Computed values

| crystal | space group | system | method | remark | formation enthalpy [eV/atom] |
|---|---|---|---|---|---|
| GaScAl<sub>2</sub>Mg<sub>6</sub>O<sub>12</sub> | Pm | - | MACE-MPA-0 (machine-learned potential) | - | -2.7 |
| In2Ga2P3As | R3m | - | PET-OMAD-S (machine-learned potential) | - | -0.2 |
| Mg2Cd2SSeTe2 | Pmm2 | - | LAK | doubtful: it includes the strain energy of another functional's geometry | -1.0 |
| L10 ZnNi | P4/mmm | - | AM05 | doubtful: it includes the strain energy of another functional's geometry | -0.3 |
| Al<sub>3</sub>BAs<sub>4</sub> | P-43m | - | PBEsol | - | -0.2 |
| SnGeBi<sub>4</sub>Te<sub>8</sub> | C2/m | sheet, 1L nanosheet | LDA | doubtful: it includes the strain energy of another functional's geometry | -0.2 |
| NbTiGe<sub>4</sub> | F222 | - | PW91 | doubtful: it includes the strain energy of another functional's geometry | -0.3 |
| Ni<sub>3</sub>Pt<sub>2</sub>Co<sub>3</sub> | P4mm | - | r²SCAN | - | -0.1 |
| Mn2FeGe | Ama2 | - | PBE | - | -0.1 |
| Ge4Se3Te | Cmc21 | - | rev-vdW-DF2 | - | -0.2 |
| GaInSe<sub>2</sub> | P6<sub>3</sub>mc | sheet, 1L nanosheet | PBE+D3 | doubtful: it includes the strain energy of another functional's geometry | -0.5 |
| IrTiBr<sub>6</sub> | C2/c | - | vdW-DF-cx | - | -1.1 |